r2SCAN meta-GGA run on Zr4AlC3 (P63/mmc), dilute Ge solute finished: enthalpy of solution of Ge substituting for C = 1.18 eV, solution energy of Ge on the C site at saturation = 2.52 eV, Ge_C defect relaxation volume ΔV_rel = 13.2 Å³